Simulation summary

| crystal | space group | case | method | remark | result | observed |
|---|---|---|---|---|---|---|
| hexagonal Ta₅VN₆ | P-6 | - | PBEsol | doubtful | e-ph resistivity at 300 K (I ∥ ab) 38.36 micro-ohm cm; phonon-limited resistivity along the c axis at 300 K 32.42 micro-ohm cm; EPC constant λ 0.111; mean free path l_e of conduction electrons at 300 K 18.43 nm | - |
| MnZnCl2 | C2/m | - | PBEsol | - | Hill-averaged shear modulus G_H 6.04 GPa; VRH-averaged elastic modulus E 15.25 GPa; highest Gamma-point phonon wavenumber of the calculated cell 259.7 1/cm; max. atomic spin moment m_s 4.365 μB; ν_VRH 0.262; polycrystalline longitudinal elastic wave velocity v_l 2.391 km s⁻¹ | - |
| wurtzite AlAs | P6₃mc | uniaxial [0001] strain of -2.4% | HSE06 | - | theoretical band gap 2.3 eV | unstrained AlAs (F-43m): band gap = 2.16 eV (approximate) |
| Ca2LaTaO6 | R-3 | - | HSE06+BSE | doubtful | E_b (lowest direct exciton) 0.871 eV; energy of the first bright exciton 4.699 eV; n_BSE(589 nm) 2.151 | - |
| cubic Co₂FeSi | Fm-3m | +2.25% biaxial strain parallel to (001) | PBEsol | - | lowest optical-branch frequency at the BZ center (negative for an imaginary mode) 190.4 1/cm | - |
| ZnGeN2 | R-3m | -1% biaxial strain in the (10-10) plane | BLYP | - | theoretical band gap 0.8 eV | unstrained ZnGeN2 (Pna21): band gap = 3.4 eV (photoluminescence) |
| tetragonal Sn₄S₅ | I4/m | - | LDA | - | ΔE_f -0.5 eV per atom | - |
| monoclinic Sn₂OF₂ | C2/m | - | HSE06 | - | theoretical E_g^dir 3.295 eV | - |